Simulation summary

Compound; Symmetry; Theory; Real part ε1 of the complex permittivity for 633 nm light; Imaginary part of the dielectric function at 633 nm
Ho7Co4InGe12; P4/m; r²SCAN; 6.5; 21
HfPd5Zn; P4/mmm; r²SCAN; 16; 16
WPd3; Pmmn; r²SCAN; 7.7; 32
Ti3Cr2Si3; P63/mcm; r²SCAN; 4.1; 25
Y2RhPt3Ga4; P-4m2; r²SCAN; -2.9; 15
Pt4Ge2Bi3; C2/m; r²SCAN; -3.9; 27
SrCuAs2; P4/nmm; r²SCAN; -3.2; 2.0
V5W5Cr2; C2/m; r²SCAN; 0.81; 27
YMg2AgAu4; R-3m; r²SCAN; -14; 13
Pd4Cu3Au; Pmma; r²SCAN; -7.9; 18
AgZn3Al; Cm; r²SCAN; -27; 22
TiNiPtAl; F-43m; r²SCAN; 12; 14
La2Ni5C3; P4/mbm; r²SCAN; 0.32; 13
Ag3Ga8Al2; C2/m; r²SCAN; -28; 33
EuAg2Si2; I4/mmm; r²SCAN; 1.5; 13
Pt2RhIn; P4/mmm; r²SCAN; -1.3; 25